Calculated properties

At the GGA-PBEsol level, tetragonal Ga4PAs2Sb (I-42m, no. 121) (remark: without LO-TO splitting) shows a highest optical phonon frequency at Γ of 347 cm⁻¹.